{"compound": "Ta(NtBu)(NEt2)3 adsorbed on amorphous InGaZnO4 with 6.9 OH per nm²", "system": "adsorbed without dissociation, 0.43/nm²", "method": "rev-vdW-DF2//r²SCAN+rVV10", "remark": "not checked against measurements; one small patch, and a learned potential made the glass; the surface is metastable, as it has a lower form; a bond of the surface opens", "adsorption energy (negative if bound) [eV]": -1.29}
{"compound": "AlHMe2 adsorbed on fluorinated monoclinic HfO2(-111), with 18.3 F per nm²", "system": "adsorbed without dissociation, 0.76/nm²", "method": "rev-vdW-DF2//r²SCAN+rVV10", "remark": "not checked against measurements; counts from the monomer, though the vapour can be largely dimers; the surface is metastable, as it has a lower form; at best metastable, as a reacted form is lower in r2SCAN+rVV10; a bond of the surface opens", "adsorption energy (negative if bound) [eV]": -1.49}
{"compound": "CuAl2", "space_group": "I4/mcm", "system": "0.2 at.% excess Cu", "method": "PBEsol + transition-state theory with r²SCAN vibrations", "remark": "the same calculation in r2SCAN missed its lab check on diffusion in compounds; a lower path may exist", "activation energy for net-transport (non-tracer) diffusion of Al in the basal plane at 300 °C [eV]": 1.66, "log10[D_Al (cm² s⁻¹)] for net mass transport, not tracer diffusion, at 100 °C, ⊥ c": -25.0, "log10[D_Al (cm² s⁻¹)] for net mass transport, not tracer diffusion, at 300 °C, ⊥ c": -17.2, "log10[D_Al (cm² s⁻¹)] for net mass transport, not tracer diffusion, at 400 °C, ⊥ c": -15.0}
{"compound": "complex of IrH(CO)4 with atomic hydrogen that precedes the gas-phase abstraction yielding Ir(CO)4 and H2", "system": "doublet state", "method": "ωB97X-D3(BJ)", "Ir-H internuclear distance for the bond broken in going from reactants to products [Å]": 1.62, "Mayer bond order of the Ir–H bond broken in the reaction": 0.75, "interatomic distance for the H-H bond made in the reaction [Å]": 3.19, "bond order (Mayer) of the H-H bond created by the reaction": 0.00}
{"compound": "otherwise H-covered Si(001) with a (2×1) reconstruction", "system": "reaction PH3(g) → PH2* + H* (dissociative adsorption; PH2 goes to the Si atom and H to the Ge atom) at the two atoms of one dimer (bare Si and bare Ge), 2.36 nm² slab cell", "method": "transition-state theory on rev-vdW-DF2//r²SCAN+rVV10", "remark": "r2SCAN+rVV10 missed its lab check on barriers", "log k (base 10, s⁻¹) referenced to the adsorbed state, T = 800 °C": 9.4, "log k (base 10, s⁻¹) referenced to the adsorbed state, T = 1000 °C": 9.9}
{"compound": "a-SiO2 with an OH site density of 4.1 sites/nm²", "system": "isopropoxodimethylaluminium adsorbed on a full inhibitor layer of acetic acid (bound by AcOH + OH* → C2H3O2* + H2O; 3.4 per nm²), lateral cell area: 1.45 nm²", "method": "transition-state theory on rev-vdW-DF2//r²SCAN+rVV10", "remark": "not checked against measurements; one patch of a glass that a learned potential made; the slab has a lower form; with estimated vibrations", "Arrhenius activation energy of molecular desorption at 250 °C [eV]": 1.18, "base-10 logarithm of the rate constant for desorption of the intact molecule in s⁻¹ at 150 °C": 6.5, "base-10 logarithm of the rate constant for desorption of the intact molecule in s⁻¹ at 250 °C": 9.2, "base-10 logarithm of the rate constant for desorption of the intact molecule in s⁻¹ at 350 °C": 11.0}
{"compound": "a single Cu adatom on two layers of pseudomorphic Ta on W(110)", "method": "r²SCAN+rVV10", "remark": "the added element's arrangement is assumed", "shortest adatom–Ta bond length at the saddle point of the hop with the lowest activation energy [Å]": 2.52, "elevation above the unadsorbed surface's outermost atom at the activated state of the easiest hop [Å]": 2.05, "q_Bader at the saddle point of the easiest hop [e]": -0.35, "abs(ms) of the adatom from Hirshfeld partitioning, saddle point of the lowest-barrier hop [μ_B]": 0.00}
{"compound": "oxygen interstitial close to the amorphous HfO2/amorphous InGaZnO4 interface", "system": "distance to interface 1 = 1.4 Å, in a-InGaZnO4, CN(O) = 1 at q = +2, CN(Ga) = 1 and CN(Zn) = 3 at q = -2", "method": "HISS", "remark": "one site in one model; a metastable level in HSE06; includes a wider rearrangement of the stack; the defect moves or rebonds away from this site; the same calculation in HSE06 missed its lab check", "thermodynamic transition level ε(-1/-2) relative to the valence band maximum of amorphous InGaZnO4 [eV]": 2.38}
{"compound": "tetragonal (P42/nmc) ZrO2 doped with 12.5 at.% Ti (cation basis)", "system": "lattice-matched to the polar phase's (001) plane under 0% biaxial strain, own minimum-energy orientation, cation disorder from a single Zr28Ti4O64 SQS", "method": "r²SCAN+rVV10", "remark": "not checked against measurements; the tetragonal cell is distorted, and is tetragonal only on average", "min(apc, bpc, cpc) [Å]": 5.017, "median of the three pseudocubic lattice parameters [Å]": 5.074, "longest pseudocubic lattice constant [Å]": 5.260}
{"compound": "Zn-Zr co-doped wurtzite Al0.75Sc0.25N with 8.33% Zn and 8.33% Zr on the cation sites", "system": "σ = 0, monodomain, single SQS configuration, Al28Sc12Zr4Zn4N48", "method": "r²SCAN+rVV10", "remark": "not checked against measurements", "elastic tensor component C11 [GPa]": 296, "elastic tensor component C12 [GPa]": 147, "elastic tensor component C13 [GPa]": 133, "elastic tensor component C33 [GPa]": 206, "elastic tensor component C44 [GPa]": 93}
{"compound": "4H-silicon carbide", "system": "Hf substituting for C (HfC), 4H phase, 1×10²⁰ cm⁻³ of off-center Hf_C(h) in the +2 charge state, akin to a vacancy-interstitial complex, without electron-phonon scattering, orientationally averaged", "method": "r²SCAN + T-matrix and Boltzmann transport", "remark": "this method missed its lab check on dopants that give free carriers; the defect's scattering is probably a little low", "lattice thermal conductivity at 300 K with a boundary scattering length of 20 nm [W/m-K]": 19.0, "lattice thermal conductivity at 300 K with a boundary scattering length of 100 nm [W/m-K]": 31.6, "lattice thermal conductivity at 300 K with a boundary scattering length of 1000 nm [W/m-K]": 44.2}
{"compound": "an isolated pair of neutral Zr and Bi atoms", "system": "lowest electronic state found, relative to the separate atoms", "method": "scalar-relativistic PBE0", "remark": "not checked against measurements", "V(r = 0.8 Å) [eV]": 755.5, "V(r = 0.9 Å) [eV]": 467.0, "V(r = 1 Å) [eV]": 298.9}